Calculated properties

Crystal; Space group; System; lab value; Theory; Remark; Result
ordered Hf0.5Ti0.5NbC2; P2/m; -; -; DFT-r2SCAN; -; near-Fermi-level density of states (DOS, window half-width ≈ 0.2 eV) 0.305 states/eV per atom
MnAu5; P-62m; at 3 GPa; -; LDA (VWN); -; magnetization M 0.70 μB per atom
VGeO4; I-4; -2% uniaxial strain along [001]; -; PET-OMat-S (machine-learned potential); -; minimum optical phonon frequency ω_min at the Γ point (imaginary modes negative) 119.5 cm^-1
Sc2ZrZn; P4mm; -; -; DFT-PBEsol; -; "near-Fermi-level density of states (DOS, window half-width ≈ 0.2 eV) 1.320 states/eV per atom; average Fermi velocity 1.865 10⁵ m/s; Voigt–Reuss–Hill shear modulus 31.68 GPa; E_VRH 83.03 GPa; second-order elastic constant C11 106.8 GPa; second-order elastic constant C12 43.07 GPa"
MgScSe2; P4/mmm; -; -; DFT-HSE06; -; theoretical bandgap 0.00 eV
Ag3TiF7; R3m; +2% uniaxial strain along [11-20], other dimensions held; -; optB88-vdW; -; theoretical smallest direct gap 1.683 eV
MgPd2O3; Immm; -; -; DFT-r2SCAN; -; theoretical bandgap 0.00 eV
wurtzite Si0.5Ge0.5; -; -; -; r2SCAN+rVV10; -; mixing energy relative to Si and Ge in the P63/mmc structure 21.01 meV per atom
ScLiGaAl; Pmmm; -; -; SevenNet-l3i5 (machine-learned potential); doubtful: it relaxed to a cell whose proportions differ from the given one's by over 8%; bulk elastic modulus 62 GPa
SrPAs; Cmcm; -; -; PET-OMat-S (machine-learned potential); -; mean atomic volume 24.6 Å³/atom
BePbSb2; I-42d; -; -; AM05; -; near-Fermi-level density of states (DOS, window half-width ≈ 0.2 eV) 0.144 states/eV per atom
AlB4N5; I-4m2; -; -; GFN1-xTB (tight binding); -; bulk elastic modulus 297 GPa
D03 Mg3Y; Fm-3m; -; -; vdW-DF; -; formation enthalpy -0.09 eV per atom
InN; F-43m; -; band gap = 0.61 eV (zincblende, direct); DFT-HSE06; -; theoretical bandgap 0.48 eV
CsTlY2Se4; P-6m2; -; -; DFT-r2SCAN; -; electron effective mass 0.69 m_e
Zn3In3AsP2Te3; Cm; -; -; DFT-PBEsol; -; formation enthalpy -0.30 eV per atom